formula	method	remark	result
adsorbed oxygen atom on a freestanding β-Sb monolayer	HSE06 hybrid DFT	such sites, shapes and spins missed their lab check	net magnetic moment from spin at q = 0 0.0 μ_B; distance from O to the nearest Sb atom, charge state q = 0 1.98 Å; out-of-plane height of O above the monolayer's outer atomic plane in the 0 charge state 0.61 Å; net atomic charge of O from Bader analysis, charge state 0 -1.25 e
elementary step Al(N(CH₃)₂)F* → AlF* + N(CH₃)₂* over γ-TiAl(110) with Al termination	optB88-vdW//rev-vdW-DF2	the same calculation in rev-vdW-DF2 missed its lab check	forward activation barrier from the adsorbed reactant 0.89 eV